DFT results

[HSE06@PBE] Mg2AsBr (#166): calculated lowest direct bandgap = 1.553 eV
[r2SCAN+rVV10] Sn3MoS8 (#166): max. atomic spin moment m_s = 1.570 μ_B
[PET-OMat-S+D3(BJ) (machine-learned potential)] Cd2PI (#160), +0.75% (0001) biaxial strain: strain energy = 1.045 meV per atom, half-trace of the in-plane stress tensor (compression negative) = 0.687 GPa
[GFN1-xTB (tight binding)] FeSi-type CoSi, -1.5% (001) biaxial strain: lowest zone-centre optic mode frequency (negative when imaginary) = 163.8 1/cm
[DFT (PBE)] RuAg (R-3m) (remark: doubtful): density of states within about 0.2 eV of the Fermi energy = 1.198 states/eV per atom
[SevenNet-0 (machine-learned potential)] SnGe2O6 (C222): lowest zone-centre optic mode frequency (negative when imaginary) = -116.5 1/cm
[DFT (PBE)] AlTi (#47), P4/mmm-type ordering: lattice parameter along the a axis = 2.821 angstrom, unit cell dimension b = 4.071 angstrom, lattice parameter c = 8.482 angstrom, crystal density = 3.829 g/cm3, mean NN distance = 2.821 angstrom; vs experiment: AlTi (γ, tetragonal, P4/mmm): density = 3.84 g/cm³
[PET-MAD-S 1.6 (machine-learned potential)] PtCdAs2 (#160): formation energy from the elements = 0.01 eV atom⁻¹